DFT results

r2SCAN gives MgAuGa2 [Cmcm] a heat of formation of -0.32 eV/atom.
r2SCAN predicts that LaZrF7 [P21] has a heat of formation of -4.22 eV/atom.
r2SCAN gives Sc2MgSn2 [Cmc21] a heat of formation of -0.53 eV/atom.
r2SCAN gives LiNiP [Pnma] a heat of formation of -0.72 eV/atom.